DFT results

compound, symmetry, system, method, result
K2YF5, Pnma, -, r²SCAN, average net Bader charge per K atom 0.89 e; average net Bader charge per Y atom 2.38 e; average net Bader charge per F atom -0.83 e
NiAmAtO6, "P312, No. 149", -, r2SCAN+U, PDOS(EF) of nickel 3d orbitals per eV per atom of Ni 0.004; PDOS(EF) of americium 6d orbitals per eV per atom of Am 0.003; PDOS(EF) of americium 5f orbitals per eV per atom of Am 0.12; PDOS(EF) of astatine 6p orbitals per eV per atom of At 0.005; PDOS(EF) of oxygen 2p orbitals per eV per atom of O 0.021
Cs3BaCd2Cl9, "P-3m1, No. 164", -, r2SCAN+rVV10, electron band mass 0.42 mₑ
K2CdBr3Cl, "Immm, No. 71", -, r2SCAN+rVV10, average Bader volume of K 23.7 Å^3; average Bader volume of Cd 15.7 Å^3; average Bader volume of Br 43.0 Å^3; average Bader volume of Cl 30.7 Å^3
CaLaIr2Zn, Imm2, -, r²SCAN, N(EF) including spin-orbit coupling 0.45 per eV per atom; E_coh (SOC) 4.65 eV per atom
LiBePO4, "R3, No. 146", -, r²SCAN, minimum P–O interatomic distance 1.53 Å; minimum Be–O interatomic distance 1.61 Å; minimum Li–O interatomic distance 1.90 Å
Cu2Br3Cl, "C2/m, No. 12", -, r2SCAN+U+rVV10, enthalpy of formation -0.52 eV per atom
AlCmO3, "R-3c, No. 167", -, r²SCAN, O 2p electron count per atom (filled states) 5.0; occupied O 2p band center relative to the valence band maximum -2.96 eV
YZr2Rh2, "I4/mmm, No. 139", -, r²SCAN, enthalpy of formation -0.66 eV per atom
Ag4GaAl7, "P-3m1, No. 164", -, r²SCAN, minimum Ga–Al interatomic distance 2.74 Å; minimum Ag–Al interatomic distance 2.77 Å
Ti6CoTe2, "P-62m, No. 189", -, r²SCAN, DOS at EF 0.77 per eV per atom
YPtSn, "Pnma, No. 62", Mössbauer hyperfine parameters of 119Sn, r²SCAN, chemical isomer shift of tin relative to SnO2 or CaSnO3 1.59 mm/s; quadrupole splitting (QS) at the Sn site -0.84 mm/s; electric field gradient Vzz at Sn 10.1 ×10²¹ V/m²; EFG asymmetry (Sn) 0.01